Computed values

Sr<sub>2</sub>PaN<sub>3</sub> [No. 70]
functional: DFT-r2SCAN
net magnetic moment: 0.00 μB per atom

Hf2TaOs4In [P4/mmm]
functional: DFT (LDA)
net magnetic moment: 0.00 μB per atom

RuSi<sub>2</sub> [No. 12]
functional: DFT-r2SCAN
net magnetic moment: 0.00 μB per atom

Hf<sub>5</sub>Sn<sub>4</sub> [No. 193]
functional: DFT-r2SCAN
net magnetic moment: 0.00 μB per atom

CaHf2SiO7 [Cmcm]
functional: DFT-r2SCAN
net magnetic moment: 0.00 μB per atom

BaInO<sub>3</sub> [No. 221]
functional: DFT-r2SCAN
net magnetic moment: 0.20 μB per atom

Ti<sub>2</sub>Nb<sub>4</sub>N<sub>3</sub>Cl<sub>6</sub> [No. 12]
functional: r2SCAN+D4
net magnetic moment: 0.00 μB per atom

V3AuC2 [P2/m]
functional: DFT-r2SCAN
net magnetic moment: 0.00 μB per atom

BiTa<sub>3</sub>O<sub>9</sub> [No. 11]
functional: DFT-r2SCAN
net magnetic moment: 0.00 μB per atom

Y<sub>2</sub>HfS<sub>5</sub> [No. 62]
functional: r2SCAN+rVV10
net magnetic moment: 0.00 μB per atom

BaAc5Te8 [I-4]
functional: r2SCAN+rVV10
net magnetic moment: 0.00 μB per atom

La<sub>2</sub>Y<sub>3</sub>Ge<sub>3</sub> [No. 193]
functional: DFT-r2SCAN
net magnetic moment: 0.00 μB per atom

CdZnSn<sub>2</sub>O<sub>6</sub> [No. 73]
functional: DFT-r2SCAN
net magnetic moment: 0.00 μB per atom

HfRuIrIn [P42/mmc]
functional: DFT-r2SCAN
net magnetic moment: 0.00 μB per atom

LiDyOF<sub>2</sub> [No. 63]
functional: DFT-r2SCAN
remark: 4f moments left out
net magnetic moment: 0.00 μB per atom

Sr<sub>7</sub>PbCu<sub>16</sub>O<sub>24</sub> [No. 47]
functional: r2SCAN+U
net magnetic moment: 0.00 μB per atom

H<sub>4</sub>Si<sub>3</sub>O<sub>4</sub> [No. 14]
functional: r2SCAN+D4
net magnetic moment: 0.00 μB per atom

boron phosphide [No. 136]
functional: DFT-r2SCAN
net magnetic moment: 0.00 μB per atom

Na<sub>4</sub>LiInO<sub>4</sub> [No. 59]
functional: DFT-r2SCAN
net magnetic moment: 0.00 μB per atom

La<sub>3</sub>SnN [No. 194]
functional: DFT-r2SCAN
remark: the magnetic order is undecided
net magnetic moment: 0.06 μB per atom

Sr<sub>7</sub>Pb<sub>2</sub>Nb<sub>2</sub>N<sub>6</sub> [No. 5]
functional: DFT-r2SCAN
net magnetic moment: 0.00 μB per atom

Cs<sub>8</sub>Mg<sub>3</sub>Cd<sub>9</sub>Te<sub>4</sub>S<sub>12</sub> [No. 7]
functional: r2SCAN+rVV10
net magnetic moment: 0.00 μB per atom

RePt [No. 166]
functional: DFT-r2SCAN
net magnetic moment: 0.00 μB per atom

Zr<sub>5</sub>C<sub>4</sub>N [No. 166]
functional: DFT-r2SCAN
net magnetic moment: 0.00 μB per atom

AlTi<sub>15</sub>O<sub>32</sub> [No. 5]
functional: r2SCAN+U
remark: the magnetic order is undecided
net magnetic moment: 0.02 μB per atom

BiAlSe<sub>3</sub> [No. 40]
functional: r2SCAN+rVV10
net magnetic moment: 0.00 μB per atom

Mo2ReSi6 [Fmmm]
functional: DFT-r2SCAN
net magnetic moment: 0.00 μB per atom

Hf<sub>2</sub>ON<sub>2</sub> [No. 1]
functional: DFT-r2SCAN
net magnetic moment: 0.00 μB per atom

Pd<sub>5</sub>Pb [No. 191]
functional: DFT-r2SCAN
net magnetic moment: 0.00 μB per atom

Ruddlesden–Popper Sr<sub>3</sub>Sn<sub>2</sub>O<sub>7</sub> [No. 36]
functional: DFT-r2SCAN
net magnetic moment: 0.00 μB per atom

CH [P-3m1]
functional: r2SCAN+rVV10
net magnetic moment: 0.00 μB per atom

diantimony trioxide [No. 14]
functional: r2SCAN+rVV10
net magnetic moment: 0.00 μB per atom